Computed values

[DFT-r2SCAN] Al1 Ga1 K2 Se3 Te1 (space group Cmmm, no. 65), (3 1 1)-oriented surface: surface energy γ = 0.26 J/m^2
[DFT-r2SCAN] ReGe2 (space group Pnma): formation energy per atom = 0.15 eV atom⁻¹ [experiment: ReGe2 (phase not stated): formation enthalpy -8.37 kJ/mol (vapor-tension measurements)]